DFT results

1. half-Heusler LiZnAs (F-43m), (110) surface, 8.3 Å film: r2SCAN surface formation energy 0.57 J m-2
2. Al6IrSi2 (P31m), neutral iridium-on-aluminum antisite defect (4-fold site), 27-atom cell, μ_i = μ_i(pure element): rev-vdW-DF2 (remark: doubtful: it includes the strain energy of another functional's geometry) energy of formation -0.49 eV
3. Y4SbBi3 (P2/c), As substituting for Bi (site 3 of 3), 1 in 12: HSE06 (remark: doubtful) mean density of states in a window of roughly ±0.4 eV centred on E_F 0.092 states/eV per atom
4. Al2Ga3N2Sb3 (Cm), (010) slab, d_slab = 7.7 Å: LDA ionization energy 4.92 eV
5. CCo4Fe2Ge2 (I4/mmm), (101) slab, d_slab = 16.5 Å: PBEsol average distance from each atom to its closest neighbor 1.981 Å, vertical distance between the film's topmost and bottommost nuclei 14.79 Å, shortest interatomic distance 1.829 Å
6. HfN5Sc4 (Immm), (010) slab, d_slab = 8.9 Å: HSE06 (remark: doubtful: it includes the strain energy of another functional's geometry) surface formation energy 1.43 J m-2
7. Zr2S (P63/mmc), neutral S vacancy, 24-atom cell, S-rich: PET-OMat-S (machine-learned potential) energy of formation 4.06 eV
8. Ba2GaPdRh (P4/nmm), (100) slab, d_slab = 8.9 Å: HSE12 (remark: doubtful: it includes the strain energy of another functional's geometry) surface formation energy 0.68 J m-2
9. Ca8PSb5 (I-4), neutral vacancy on the antimony sublattice (site 2 of 2), calculated in a cell of 28 atoms: r2SCAN average outward movement of the atoms coordinating the defect site 0.197 Å, max. displacement of host atoms 0.300 Å
10. TaMnGa2 (P4/mmm), neutral Ga-on-Mn antisite, 32-atom cell: PBEsol+DMFT maximum long-time d-shell magnetic moment in the paramagnetic phase 3.123 μ_B, instantaneous d-shell moment (maximum over sites) 3.360 μ_B
11. Ir3Ti4 (P63/m), neutral iridium-on-titanium antisite defect (next to 5 Ir and 7 Ti), calculated in a cell of 28 atoms: HSE06 mean density of states in a window of roughly ±0.4 eV centred on E_F 0.470 states/eV per atom
12. BiCu2O2Se2Y (P4mm), bromine dopant on a selenium site (site 1 of 2), on 1 of 8 sublattice sites: N12 (remark: doubtful: the cell, or its vacuum, may be too small for this result) substitution energy 0.77 eV
13. S3SbSc4 (P63/mmc), neutral vacancy on the scandium sublattice (next to 6 S), 48-atom cell, μ_i = μ_i(pure element): r2SCAN+D3(BJ)-ATM energy of formation 1.36 eV
14. Mo2S7SeV2 (P1), tantalum dopant on a molybdenum site (next to 5 S and 1 Se), on 1 of 4 sublattice sites: HSE06+D3(BJ) mean density of states in a window of roughly ±0.4 eV centred on E_F 0.153 states/eV per atom, spin polarization P close to the Fermi level -29.07 %, total spin magnetic moment of the cell 4.514 μ_B, maximum local spin moment 1.123 μ_B
15. Cu2LaNi (R3m), (11-20) slab, d_slab = 8.2 Å: optB86b-vdW work function φ 3.60 eV
16. Li4MgZnCd2As4 (I-42m): PBEsol longitudinal wave velocity of the polycrystalline aggregate 4.674 km/s, speed of sound (shear waves, polycrystal) 2.783 km/s, elastic-constant Debye temperature T_D 342.6 K